DFT results

DFT (r2SCAN) run on BiSi2Y5 [I4/mcm] finished: interstitial electron count per f.u. = 0.27
DFT (r2SCAN) run on Dy4Ni10Ga21 [C2/m] finished: nearest-neighbour Ni–Ga distance = 2.34 Å, nearest-neighbour Dy–Ga distance = 2.86 Å